Computed values

According to transition-state theory on rev-vdW-DF2//r2SCAN+rVV10, the reaction Ru(dmbd)(CO)3 → Ru(dmbd)(CO)2* + CO* (Ru(dmbd)(CO)3 = tricarbonyl(2,3-dimethylbutadiene)ruthenium) on Ru(0001) with O adatoms occupying 25% of the hcp hollow sites in a (2×2) array (10 Pa gas pressure, 1.01 nm² cell) (remark: this method missed its lab check on sticking probabilities) has an Arrhenius activation energy at 250 °C, relative to the adsorbed state of 0.37 eV, a log k (base 10, k in s⁻¹) for the surface reaction from the adsorbed state at 250 °C of 9.5, a log kb (base 10, backward reaction, s⁻¹) at 250 °C of 7.7 and a log₁₀ of the forward reaction rate per surface site (s⁻¹) at 250 °C, back reaction ignored of 4.1.
According to transition-state theory on r2SCAN+rVV10, the reaction HfCl4 → HfCl3* + Cl* on bare Cu(100) slab (10 Pa gas pressure, 1.01 nm² cell) (remark: this method missed its lab check on sticking probabilities) has an Arrhenius activation energy at 250 °C, relative to the adsorbed state of 0.35 eV, a log10 of the prefactor of the reaction from the adsorbed state in s⁻¹ at 250 °C of 13.5, a log k (base 10, k in s⁻¹) for the surface reaction from the adsorbed state at 250 °C of 10.1, a log kb (base 10, backward reaction, s⁻¹) at 250 °C of 11.6 and a log₁₀ of the forward reaction rate per surface site (s⁻¹) at 250 °C, back reaction ignored of 4.1.
According to transition-state theory on optB88-vdW//r2SCAN+rVV10, the reaction [C5H9O2]* + Mo(CO)6 → [C5H9O2]Mo(CO)5* + CO at a full inhibitor layer of pivalic acid (bound by tBuCOOH + NH2* → C5H9O2* + NH3; 3.4 per nm²), less one molecule per cell, on amorphous Si3N4 with 4.3 NH2 and 4.3 NH per nm² (1.16 nm² cell, gas at 10 Pa) (remark: not checked against measurements; its edge-sharing tetrahedra may be unusually reactive; one patch of a glass that a learned potential made; the slab has a lower form; with estimated vibrations) has an Arrhenius activation energy at 250 °C, relative to the adsorbed state of 1.39 eV, a log k (base 10, k in s⁻¹) for the surface reaction from the adsorbed state at 250 °C of -0.8, a log kb (base 10, backward reaction, s⁻¹) at 250 °C of 8.7 and a log10 γ (γ = reaction probability per collision) at 250 °C of -10.5.
At the transition-state theory on HSE06-D3(BJ)//r2SCAN+rVV10 level, the reaction F* + HfCl4 → Cl* + HfFCl3 on non-crystalline SiO2 with an areal fluorine density of 4.1 atoms nm⁻² (10 Pa gas pressure, 1.45 nm² cell) (remark: r2SCAN+rVV10 missed its lab check on sticking probabilities; an unconfirmed saddle; one patch of a glass that a learned potential made; the slab has a lower form; with estimated vibrations) shows an Arrhenius activation energy at 250 °C, relative to the adsorbed state of 1.05 eV, a log k (base 10, k in s⁻¹) for the surface reaction from the adsorbed state at 250 °C of 2.2, a log kb (base 10, backward reaction, s⁻¹) at 250 °C of 7.3 and a log10 γ (γ = reaction probability per collision) at 250 °C of -8.1.
According to transition-state theory on optB88-vdW//r2SCAN+rVV10, the reaction MoOF4 → MoOF3* + F* on non-crystalline HfO2 with 6.7 surface OH groups per square nanometer (10 Pa gas pressure, 1.19 nm² cell) (remark: r2SCAN+rVV10 missed its lab check on sticking probabilities; a higher saddle may lie on the way; includes a rearrangement of the surface; one patch of a glass that a learned potential made; other bonds change too; the adsorbed molecule has a nearly broken bond) has an Arrhenius activation energy at 250 °C, relative to the adsorbed state of 0.91 eV, a log k (base 10, k in s⁻¹) for the surface reaction from the adsorbed state at 250 °C of 5.0 and a log₁₀ of the forward reaction rate per surface site (s⁻¹) at 250 °C, back reaction ignored of 4.2.
At the transition-state theory on optB88-vdW//r2SCAN+rVV10 level, the reaction Hf(MeCp)2Me(OMe) → C14H19HfO* + H* (by C-H scission; Hf(MeCp)2Me(OMe) = methoxo(methyl)bis(methylcyclopentadienyl)hafnium) at a full inhibitor layer of butanal (bound by butanal → C4H7O* + ½ H2; 4.0 per nm²), less one molecule per cell, on bare W(110) slab (10 Pa gas pressure, 1.48 nm² cell) (remark: not checked against measurements; with estimated vibrations) shows an Arrhenius activation energy at 250 °C, relative to the adsorbed state of 1.11 eV, a log k (base 10, k in s⁻¹) for the surface reaction from the adsorbed state at 250 °C of 0.0, a log kb (base 10, backward reaction, s⁻¹) at 250 °C of 7.5 and a log10 γ (γ = reaction probability per collision) at 250 °C of -7.2.
At the transition-state theory on HSE06-D3(BJ)//r2SCAN+rVV10 level, the reaction O-H* + Hf(MeCp)2Me(OMe) → O-Hf(MeCp)2(OMe)* + CH4 (Hf(MeCp)2Me(OMe) = methoxo(methyl)bis(methylcyclopentadienyl)hafnium) on non-crystalline Al2O3 with 7.2 surface OH groups per square nanometer (10 Pa gas pressure, 2.22 nm² cell) (remark: r2SCAN+rVV10 missed its lab check on sticking probabilities; includes a rearrangement of the surface; one patch of a glass that a learned potential made; the slab has a lower form) shows an Arrhenius activation energy at 250 °C, relative to the adsorbed state of 0.60 eV and a log k (base 10, k in s⁻¹) for the surface reaction from the adsorbed state at 250 °C of 7.5.
At the transition-state theory on rev-vdW-DF2//r2SCAN+rVV10 level, the reaction SiMe3(NHSiMe3) → SiMe3* + NHSiMe3* (SiMe3(NHSiMe3) = hexamethyldisilazane) on bare TiN(100) (1.16 nm² cell, gas at 10 Pa) (remark: this method missed its lab check on sticking probabilities; crowded by its periodic images) shows an Arrhenius activation energy at 250 °C, relative to the adsorbed state of 1.35 eV, a log k (base 10, k in s⁻¹) for the surface reaction from the adsorbed state at 250 °C of -1.6, a log kb (base 10, backward reaction, s⁻¹) at 250 °C of -0.1 and a log₁₀ of the forward reaction rate per surface site (s⁻¹) at 250 °C, back reaction ignored of -9.4.